the L10 PtZn(101) surface was studied in DFT-r2SCAN, where its surface energy γ equals 1.47 J m⁻².
Within DFT-r2SCAN, the Ba$_4$Al$_5$(0001) surface (P6$_3$/mmc) is found to have a surface energy γ of 0.39 J m⁻².
the PtNbS$_2$(10$\bar{1}$0) surface (P$\bar{6}$m2) was studied in DFT-PBE, where its surface energy γ equals 0.89 J m⁻².
Within DFT-PBE, the CsY$_4$In$_5$(001) surface (P4/mmm) is found to have a surface energy γ of 0.17 J m⁻².
the inverse perovskite La$_3$SnN(111) surface was studied in r2SCAN+rVV10, where its surface energy γ equals 1.22 J m⁻².
Within r2SCAN+rVV10, the (0001) surface of LaAcTh4 (P-3m1) is found to have a surface energy γ of 0.82 J m⁻².
Within DFT-r2SCAN, the La$_2$MgGe$_2$(201) surface (P4/mbm) is found to have a surface energy γ of 1.02 J m⁻².
Within DFT-PBE, the Ni$_2$Be(001) surface (I4/mmm) (spin polarization neglected) is found to have a surface energy γ of 2.34 J m⁻².
the La$_3$Mg$_3$Ni$_2$Zn(21$\bar{3}$1) surface (P$\bar{6}$2m) (spin polarization neglected) was studied in DFT-r2SCAN, where its surface energy γ equals 0.96 J m⁻².
Within DFT-PBE, the SrAlGe(10$\bar{1}$0) surface (P$\bar{6}$m2) is found to have a surface energy γ of 0.77 J m⁻².
the Pt$_3$Pb$_2$(0001) surface (P$\bar{3}$m1) was studied in r2SCAN+rVV10, where its surface energy γ equals 0.53 J m⁻².
the Na$_2$CoIrS$_4$(10$\bar{1}$) surface (P2/m) (spin polarization neglected) was studied in r2SCAN+rVV10, where its surface energy γ equals 0.79 J m⁻².
the YSi$_2$(20$\bar{2}$1) surface (P6/mmm) was studied in DFT-PBE, where its surface energy γ equals 0.73 J m⁻².
Within r2SCAN+rVV10, the KCoS$_2$(10$\bar{1}$1) surface (P6$_3$/mmc) (spin polarization neglected) (remark: perhaps lowered by a distortion) is found to have a surface energy γ of 0.72 J m⁻².
The (10-10) surface of BaGaSi (P-6m2) was studied in r2SCAN+rVV10, where its surface energy γ equals 0.96 J m⁻².
Within r2SCAN+rVV10, the rock-salt ZrN(100) surface is found to have a surface energy γ of 1.87 J m⁻².
the Pt$_2$CuGa(001) surface (P4/mmm) was studied in DFT-r2SCAN, where its surface energy γ equals 1.73 J m⁻².
Within DFT-r2SCAN, the Pd$_2$Pt$_3$Ga(0001) surface (P6$_3$/mcm) is found to have a surface energy γ of 1.40 J m⁻².
Within r2SCAN+rVV10, the LaNi$_2$Si$_2$(001) surface (I4/mmm) (spin polarization neglected) is found to have a surface energy γ of 1.76 J m⁻².
Within r2SCAN+rVV10, the Ra$_3$ScPo$_2$S$_3$(21$\bar{3}$0) surface (P6$_3$/mcm) is found to have a surface energy γ of 0.57 J m⁻².
Within DFT-r2SCAN, the CaNi$_4$In(100) surface (F$\bar{4}$3m) is found to have a surface energy γ of 1.47 J m⁻².
Within DFT-PBE, the Th$_2$Ni(211) surface (I4/mcm) (spin polarization neglected) is found to have a surface energy γ of 1.16 J m⁻².
Within DFT-r2SCAN, the Y$_2$MgNi$_2$(211) surface (P4/mbm) (spin polarization neglected) is found to have a surface energy γ of 1.21 J m⁻².
Within DFT-r2SCAN, the (331) surface of Y2PdAg (Fm-3m) is found to have a surface energy γ of 1.13 J m⁻².
Within r2SCAN+rVV10, the BaPtZn(10$\bar{1}$2) surface (P6$_3$/mmc) is found to have a surface energy γ of 0.77 J m⁻².
the Ni$_2$TiAl(10$\bar{1}$0) surface (P6$_3$/mmc) (spin polarization neglected) was studied in DFT-r2SCAN, where its surface energy γ equals 2.44 J m⁻².
the Ti$_2$Rh(112) surface (I4/mmm) was studied in r2SCAN+rVV10, where its surface energy γ equals 2.73 J m⁻².
the La$_3$Al(111) surface (Pm$\bar{3}$m) was studied in r2SCAN+rVV10, where its surface energy γ equals 0.95 J m⁻².
The (001) surface of LaCuC (P42/mmc) was studied in DFT-r2SCAN, where its surface energy γ equals 1.26 J m⁻².
Within DFT-PBE, the Lu$_2$Nb$_2$CN$_3$(01$\bar{1}$8) surface (R$\bar{3}$m) is found to have a surface energy γ of 1.23 J m⁻².
Within r2SCAN+rVV10, the BaPtP(110) surface (P2$_1$3) is found to have a surface energy γ of 0.89 J m⁻².
the V$_7$Pt(112) surface (I4/mmm) was studied in DFT-PBE, where its surface energy γ equals 2.75 J m⁻².